Calculated properties

[r²SCAN+rVV10] wurtzite GaN with Mg on 12.5% of the cation sites and W on 4.17% of the cation sites, stress-free, one quasi-random Ga40Mg6W2N48 cell, uniform polarization reversal through the layered hexagonal structure (remark: this method missed its lab check; real films switch at far lower fields): intrinsic coercive field from the path's steepest slope (forward) = 30.8 MV/cm, intrinsic coercive field from the path's steepest slope (backward) = 31.1 MV/cm
[r²SCAN+rVV10] Pca21 Y:HfO2 (6.25% Y on the cation sublattice, 1.56% compensating V_O on the O sublattice, dopants filling adjacent (001) cation planes in sequence), zero stress, Hf30Y2O63 supercell, homogeneous switching with the polar and spacer layers exchanging roles (remark: this method missed its lab check; another path to the same state is lower; real films switch at far lower fields): intrinsic coercive field from the path's steepest slope (forward) = 16.9 MV/cm, intrinsic coercive field from the path's steepest slope (backward) = 16.1 MV/cm
[DFT (LDA)] wurtzite AlN with 8.33% Li and 8.33% Ta on the cation sublattice, no applied stress, one quasirandom Al40Li4Ta4N48 supercell, single-domain homogeneous reversal by way of the h-BN-type structure (remark: the same calculation in r2SCAN+rVV10 missed its lab check; real films switch at far lower fields): intrinsic coercive field from the path's steepest slope (forward) = 9.4 MV/cm, intrinsic coercive field from the path's steepest slope (backward) = 10.0 MV/cm
[DFT-PBEsol] wurtzite GaN with 16.7% Zn and 16.7% Hf on the cation sublattice, (0001) film, +2% biaxial strain, Ga32Zn8Hf8N48 SQS cell, homogeneous polarization switching via the h-BN-like structure (remark: the same calculation in r2SCAN+rVV10 missed its lab check; real films switch at far lower fields): intrinsic coercive field from the path's steepest slope (forward) = 23.1 MV/cm, intrinsic coercive field from the path's steepest slope (backward) = 23.0 MV/cm
[DFT-r2SCAN] C-doped Pca2₁ HfO2 with C substituting on 1.56% of the anion sublattice and compensating O vacancies on 1.56% of O sites, Hf32CO62 cell at zero stress, coherent polarization reversal via the tetragonal structure (remark: the same calculation in r2SCAN+rVV10 missed its lab check; real films switch at far lower fields): intrinsic coercive field from the path's steepest slope (forward) = 13.0 MV/cm, intrinsic coercive field from the path's steepest slope (backward) = 13.4 MV/cm
[DFT (LDA)] wurtzite AlN with Si on 6.25% of the cation sites and compensating vacancies on 2.08% of the cation sites, (0001) film at -2% biaxial strain, one quasi-random Al44Si3N48 cell, uniform polarization reversal through the layered hexagonal structure (remark: the same calculation in r2SCAN+rVV10 missed its lab check; real films switch at far lower fields): intrinsic coercive field from the path's steepest slope (forward) = 42.9 MV/cm, intrinsic coercive field from the path's steepest slope (backward) = 43.2 MV/cm
[DFT (LDA)] polar orthorhombic (Pca21) Hf0.5Zr0.5O2 with Sr on 3.12% of the cation sites, compensating vacancies on 1.56% of the O sites and uncompensated vacancies on 1.56% of the O sites, stress-free, one quasi-random Zr16Hf15SrO62 cell, uniform polarization reversal with oxygen crossing the cation planes, through Pbcm (remark: the same calculation in r2SCAN+rVV10 missed its lab check; real films switch at far lower fields): intrinsic coercive field from the path's steepest slope (forward) = 16.9 MV/cm, intrinsic coercive field from the path's steepest slope (backward) = 16.8 MV/cm